A Ga atom (bonded to 4 O; 3.65 Å from the defect) at interstitial H (charge +1; as a hydroxyl; nearest metals Ga at 2.4 Å, Ga at 2.4 Å, Ga at 3.0 Å, Ga at 3.1 Å and In at 3.4 Å) in amorphous In-Ga-O with In:Ga = 1:2 was studied in r2SCAN (remark: not checked against measurements; a learned potential made the glass; without the cell's charged background, about 0.2 eV higher per unit of positive charge; with the core hole its sign may differ), where its Ga 1s XPS binding energy shift (initial-state approximation) referenced to the mean of all Ga sites in the defect-free film equals -0.20 eV and its initial-state ΔBE(Ga 1s) vs. the same atom without the defect equals 0.15 eV.

Within r2SCAN, a Ga atom (bonded to 4 O; 3.82 Å from the defect) at an O vacancy (charge +2; the missing O was bonded to 2 Ga and 1 Zn; nearest metals Ga at 2.0 Å, Ga at 2.1 Å, Zn at 2.5 Å, Ga at 3.6 Å and Zn at 3.7 Å) in amorphous Ga-Zn-O with Ga:Zn = 5:1 (remark: not checked against measurements; a learned potential made the glass; without the cell's charged background, about 0.2 eV higher per unit of positive charge; with the core hole its sign may differ) is found to have a Ga 1s XPS binding energy shift (initial-state approximation) referenced to the mean of all Ga sites in the defect-free film of 0.51 eV and an initial-state ΔBE(Ga 1s) vs. the same atom without the defect of 0.16 eV.

A Ga atom (neighbours O at 1.83, 1.86, 1.87 and 1.93 Å; nearest metal In at 2.90 Å) in amorphous In-Ga-Zn oxide (In:Ga:Zn = 2:3:1) (defect-free, quenched sample 3) was studied in r2SCAN (remark: not checked against measurements; a learned potential made the glass), where its Ga 1s XPS binding energy shift (initial-state approximation) referenced to the mean of all Ga sites in the defect-free film equals -0.14 eV.

Within r2SCAN, a Ga atom (bonded to 5 O; 3.93 Å from the defect) at an O vacancy holding two H (charge 0; as two H on metals; the missing O was bonded to 1 In and 2 Ga; nearest metals Ga at 1.6 Å, Ga at 2.1 Å, In at 2.4 Å, Ga at 3.2 Å and Ga at 3.6 Å) in amorphous In-Ga oxide (In:Ga = 1:5) (remark: not checked against measurements; a learned potential made the glass; with the core hole its sign may differ) is found to have a Ga 1s XPS binding energy shift (initial-state approximation) referenced to the mean of all Ga sites in the defect-free film of -0.42 eV and an initial-state ΔBE(Ga 1s) vs. the same atom without the defect of 0.03 eV.

A Ga atom (bonded to 4 O; 3.15 Å from the defect) at an O vacancy holding one H (charge +1; as H on metal; the missing O was bonded to 2 Ga and 1 Zn; nearest metals Ga at 1.6 Å, Zn at 2.4 Å, Ga at 2.4 Å, Ga at 3.1 Å and Ga at 3.1 Å) in amorphous Ga-Zn-O with Ga:Zn = 2:1 was studied in r2SCAN (remark: not checked against measurements; a learned potential made the glass; without the cell's charged background, about 0.2 eV higher per unit of positive charge; with the core hole its sign may differ), where its Ga 1s XPS binding energy shift (initial-state approximation) referenced to the mean of all Ga sites in the defect-free film equals -0.10 eV and its initial-state ΔBE(Ga 1s) vs. the same atom without the defect equals 0.02 eV.

Within r2SCAN, a Ga atom (bonded to 5 O; 3.56 Å from the defect) at interstitial H (charge +1; as a hydroxyl; nearest metals Ga at 2.3 Å, In at 2.6 Å, Ga at 2.8 Å, Ga at 2.8 Å and Ga at 2.9 Å) in amorphous phase of In-Ga-Zn-O with 1:2:1 cation stoichiometry (remark: not checked against measurements; a learned potential made the glass; without the cell's charged background, about 0.2 eV higher per unit of positive charge; with the core hole its sign may differ) is found to have a Ga 1s XPS binding energy shift (initial-state approximation) referenced to the mean of all Ga sites in the defect-free film of 0.24 eV and an initial-state ΔBE(Ga 1s) vs. the same atom without the defect of 0.01 eV.